Simulation summary

Task: estimate the HSE06 result for Cu3PTe4 (Pmn21) (remark: without spin-orbit coupling).
Answer: calculated E_g 0.09 eV

Q: What does r2SCAN give for SiTe (Pnma)?
A: The shear modulus is 11 GPa and the elastic modulus (E) is 28 GPa.

Task: estimate the r²SCAN+rVV10 result for SbTe2Se6 (P-31m, no. 162).
Answer: formation energy from the elements -0.06 eV per atom

Task: estimate the optB88-vdW result for ScBiTe3 (R3m, no. 160).
Answer: formation energy from the elements -0.73 eV per atom

Q: What does r²SCAN+rVV10 give for Sc7As3Te6 (C2/m, no. 12)?
A: The shear modulus is 38 GPa and the elastic modulus (E) is 93 GPa.

Task: estimate the r2SCAN result for rhombohedral B13C2.
Answer: plasma energy ħω_p (r2SCAN) 3.24 eV, electrical resistivity of a square nanowire 8 nm wide at 300 K (r2SCAN) 42.9 μΩ·cm, electrical resistivity due to phonon scattering at 77 K, calculated with Ziman's formula and the r2SCAN functional 0.97 μΩ·cm, electron transport lifetime τ_tr at 300 K (Drude model, r2SCAN) 9.9 fs, temperature coefficient of the phonon-limited resistivity at 300 K in r2SCAN 0.682 % per K and resistivity ratio of the least conductive to the most conductive direction at the r2SCAN level 2.25

Task: estimate the HSE06 result for ZrCa2O4 (Pbca, no. 61).
Answer: calculated E_g 5.55 eV

Q: What does DD-RSH-CAM with spin-orbit coupling give for stannite-type ZnCu2SiTe4?
A: The calculated E_g^dir − E_g (DD-RSH-CAM) is 0.07 eV.

Q: What does r2SCAN give for AlNi2Ho2 (Immm, no. 71)?
A: The calculated density is 8.66 g/cm^3, the decomposition energy ΔE_d (compound minus competing phases) is -10 meV atom⁻¹ and the density of states at the Fermi level is 0.55 per eV per atom.

Q: What does Boltzmann equation in r²SCAN+rVV10, with Os's mass set to 102.9 give for OsSbSe (P2_1/c, no. 14) (temperature: 300, mass of: Os, mass: 102.9)?
A: The r2SCAN Boltzmann-transport lattice thermal conductivity κ_lat at 300 K, averaged over x, y and z, with the mass of one element artificially changed is 24.19 W/m-K, the largest eigenvalue of κ_lat (r2SCAN, phonon BTE, T = 300 K, one element's mass altered) is 25.15 W/m-K, the r2SCAN BTE phonon thermal conductivity κ_ph in the direction of poorest heat conduction at 300 K, with one element assigned a different mass is 23.35 W/m-K, the r2SCAN-BTE phonon thermal conductivity anisotropy factor (highest/lowest direction) at 300 K after changing the atomic mass of one element is 1.08, the isotopically pure average lattice thermal conductivity at 300 K (r2SCAN, BTE, one element's mass changed) is 25.63 W/m-K and the mean relative phonon linewidth at 300 K (BTE, r2SCAN, one element's mass changed) is 0.20 %.

Q: What does r2SCAN give for the (101) surface of In2MoO6 (P42/mnm)?
A: The E_surf is 0.88 J/m^2.

Q: What does r²SCAN+rVV10 give for NbBiBa2O6 (R-3, no. 148)?
A: The calculated density is 7.15 g/cm^3 and the atomisation energy per atom is 5.85 eV per atom.

Q: What does isotropic Eliashberg theory in r²SCAN give for Al6Ni5 (Immm, no. 71)?
A: The r2SCAN superconducting transition temperature from isotropic Eliashberg theory including any spin-orbit correction is 0.0 K.

Task: estimate the HSEsol result for Ba2SbCl (R-3m).
Answer: calculated direct band gap 1.49 eV, calculated electronic band gap E_g with SOC included 1.19 eV, calculated density 4.63 g/cm^3 and decomposition energy ΔE_d (compound minus competing phases) 75 meV atom⁻¹

Q: What does r2SCAN give for the (20-21) surface of SrPdAu4 (P-6m2)?
A: The E_surf is 0.97 J/m^2.

Q: What does Boltzmann equation in the hybrid HSE06 give for CdMg4S5 (R3m, no. 160)?
A: The fractional contribution of the wave-like channel to κ_ph at T = 300 K (BTE, HSE06 force constants) is 0.96 %, the highest-to-lowest directional ratio of lattice thermal conductivity κ_l at 300 K obtained by solving the BTE with HSE06 is 3.54, the lattice contribution to the thermal conductivity at 300 K, minimized over direction (Boltzmann equation, HSE06 hybrid functional) is 5.41 W/m-K, the mean phonon Γ/ω (HSE06, 300 K) is 0.9 % and the mean phonon thermal conductivity at 300 K from Boltzmann transport with the HSE06 hybrid functional is 14.56 W/m-K.

Task: estimate the r²SCAN+rVV10 result for Pt2Sc3 (P-3m1, no. 164).
Answer: degree of current spin polarization (negative when minority-spin dominated) 0.00 %, RMS Fermi velocity v_F,rms 4.98 10⁵ m/s, minimum directional plasma frequency 3.84 eV, resistivity scaling figure of merit ρ_0 × λ 16.4 10⁻¹⁶ Ω m², resistivity–mean free path product along the most favorable axis 15.1 10⁻¹⁶ Ω m² and ρ_0λ along the worst transport axis 17.1 10⁻¹⁶ Ω m²

Task: estimate the r2SCAN result for AgNa2P (Cmcm, no. 63).
Answer: BTE-calculated LTC along the a axis at 300 K using r2SCAN 1.55 W/m-K, lattice thermal conductivity along the b axis at 300 K (BTE, r2SCAN) 1.49 W/m-K, phonon thermal conductivity along the c axis at 300 K from r2SCAN Boltzmann transport calculations 1.94 W/m-K, r2SCAN BTE mean free path Λ_50 at 50% thermal conductivity accumulation at 300 K 8.7 nm, lattice contribution to the thermal conductivity at 300 K (directional average, single isotope per element, r2SCAN + BTE) 1.66 W/m-K and 4-phonon to total scattering rate ratio for heat-carrying modes (phonon BTE, r2SCAN, 300 K) 14.6 %

Q: What does HSE06+D3 give for Bi2Pb2Se4S (P-3m1, no. 164) (remark: without spin-orbit coupling)?
A: The calculated E_g is 0.71 eV.

Q: What does r2SCAN give for Nb2Ba4O9 (P-6, no. 174)?
A: The calculated density is 5.61 g/cm^3 and the atomisation energy per atom is 6.24 eV per atom.

Task: estimate the r²SCAN+U result for Mn2TlS4 (P2/m, no. 10).
Answer: K_0 36 GPa

Task: estimate the LDA result for La4Te3S (R-3m).
Answer: shear modulus 30 GPa and elastic modulus (E) 79 GPa

Q: What does HSE06 give for CaBi4O9 (Cmc21)?
A: The calculated E_g is 1.13 eV.

Task: estimate the r²SCAN+rVV10 result for Ge2Te3 (C2/m, no. 12).
Answer: K_0 12 GPa

Task: estimate the r²SCAN+rVV10 result for Mg4TeSe2S (P-4m2).
Answer: formation energy from the elements -1.37 eV per atom

Q: What does HSE06, on the structure from r²SCAN+U give for Li4CoMn3P4O16 (Pm, no. 6)?
A: The optical permittivity ε_opt is 2.83.

Task: estimate the HSE06 result for BiSr2KO5 (Immm, no. 71).
Answer: calculated direct band gap 2.88 eV

Q: What does r²SCAN+DMFT at 600 K with no U on the anions, paramagnetic, from the conductivity under 0.5 eV give for Ru2Ba3NaO9 (P6_3/mmc, no. 194)?
A: The DMFT plasma frequency from the optical conductivity below 0.5 eV is 2.03 eV.

Task: estimate the r2SCAN result for Rb2TiO3 (Cmce).
Answer: calculated density 3.71 g/cm^3, decomposition energy ΔE_d (compound minus competing phases) 6 meV atom⁻¹ and atomisation energy per atom 5.07 eV per atom

Task: estimate the r2SCAN result for the AlZnON(120) surface (Pmc2_1, no. 26).
Answer: E_surf 1.92 J/m^2

Q: What does PBEsol give for the SnHfSc(10-12) surface (P6_3/mmc, no. 194)?
A: The E_surf is 1.46 J/m^2.

Task: estimate the PBEsol result for V3N2 (Pmn2_1, no. 31).
Answer: formation energy from the elements -1.14 eV per atom